ordered Ge0.4Si0.6 [No. 8], at 2 GPa by DFT-PBE => lattice constant a 12.98 Å, lattice constant b 3.920 Å, lattice constant c 9.591 Å, density 3.590 g/cm³, mean distance to the nearest neighbour 2.374 Å, shortest distance from Si to its first shell of neighbours 2.346 Å
Ba2SbTaO6 [P4/mmm] by DFT-r2SCAN => lattice constant a 4.203 Å, lattice constant c 8.535 Å, density 7.415 g/cm³, mean distance to the nearest neighbour 2.230 Å
ordered Ba0.5Ca0.5AuSi [No. 25], -3% uniaxial strain along [001] by DFT-PBEsol => lattice constant a 4.285 Å, lattice constant b 4.674 Å, lattice constant c 7.215 Å, density 7.210 g/cm³, mean distance to the nearest neighbour 2.708 Å, shortest distance from Ca to its first shell of neighbours 3.281 Å
Hf2ZrNbO8 [No. 25], +1.2% uniaxial strain along [001] by DFT-PBEsol => lattice constant a 3.551 Å, lattice constant b 3.551 Å, lattice constant c 10.31 Å, density 8.543 g/cm³, mean distance to the nearest neighbour 2.052 Å, shortest distance from Zr to its first shell of neighbours 2.065 Å
CuAsF4 [No. 65], at 12 GPa by DFT-PBEsol => lattice constant a 6.405 Å, lattice constant b 6.426 Å, lattice constant c 3.441 Å, density 5.030 g/cm³, mean distance to the nearest neighbour 1.963 Å
Cd3SeTe2 [No. 164] by DFT-PBEsol => lattice constant a 4.138 Å, lattice constant c 10.31 Å, density 7.296 g/cm³, mean distance to the nearest neighbour 2.917 Å, shortest distance from Te to its first shell of neighbours 2.980 Å, longest distance from Te to its first shell of neighbours 2.998 Å
CsV3NbO9 [No. 31] by PBE+U => lattice constant a 3.905 Å, lattice constant b 6.408 Å, lattice constant c 15.26 Å
ordered W0.5Mo0.5Co3 [No. 187] by DFT-PBEsol => lattice constant a 5.040 Å, lattice constant c 4.035 Å, density 11.85 g/cm³, mean distance to the nearest neighbour 2.461 Å, shortest distance from W to its first shell of neighbours 2.516 Å, longest distance from W to its first shell of neighbours 2.520 Å
ordered In1.5Al0.5BN3 [No. 8], at 10 GPa by DFT-r2SCAN => lattice constant a 11.91 Å, lattice constant b 3.073 Å, lattice constant c 7.150 Å, density 6.250 g/cm³, mean distance to the nearest neighbour 1.723 Å, shortest distance from N to its first shell of neighbours 1.485 Å
PdNi2ZnSb4 [No. 10], +3% biaxial strain in the (100) plane by DFT-PBE => lattice constant a 5.202 Å, lattice constant b 4.265 Å, lattice constant c 7.420 Å, density 7.831 g/cm³, mean distance to the nearest neighbour 2.638 Å, shortest distance from Zn to its first shell of neighbours 2.601 Å
Ga5AlP4As2 [No. 156], -0.8% uniaxial strain along [11-20] by DFT-PBE => lattice constant a 3.947 Å, lattice constant c 19.65 Å, density 4.087 g/cm³, mean distance to the nearest neighbour 2.371 Å, shortest distance from Al to its first shell of neighbours 2.414 Å, longest distance from Al to its first shell of neighbours 2.533 Å
Ba2YCu3O8 [No. 123], -1% biaxial strain in the (001) plane by DFT-r2SCAN => lattice constant a 3.842 Å, lattice constant c 11.51 Å, density 6.670 g/cm³, mean distance to the nearest neighbour 2.088 Å, shortest distance from O to its first shell of neighbours 1.921 Å, longest distance from O to its first shell of neighbours 2.023 Å
VTaO4 [No. 36] by DFT-PBE => lattice constant a 3.579 Å, lattice constant b 16.24 Å, lattice constant c 5.023 Å, density 6.731 g/cm³, mean distance to the nearest neighbour 1.938 Å, shortest distance from V to another atom 1.980 Å
ordered In0.5Al0.5Sb [No. 156] by DFT-PBEsol => lattice constant a 4.471 Å, lattice constant c 21.89 Å, density 5.066 g/cm³, mean distance to the nearest neighbour 2.705 Å, shortest distance from Al to its first shell of neighbours 2.653 Å, longest distance from Al to its first shell of neighbours 2.710 Å
Ta3CN2 [No. 44], +2% biaxial strain in the (001) plane by DFT-PBEsol => lattice constant a 5.936 Å, lattice constant b 9.188 Å, lattice constant c 5.186 Å, density 13.69 g/cm³, mean distance to the nearest neighbour 2.094 Å, shortest distance from C to its first shell of neighbours 2.083 Å
LaBiAl2O6 [No. 155] by DFT-PBEsol => lattice constant a 5.356 Å, lattice constant c 13.00 Å, density 7.681 g/cm³, mean distance to the nearest neighbour 2.007 Å, shortest distance from Al to its first shell of neighbours 1.900 Å, longest distance from Al to its first shell of neighbours 1.911 Å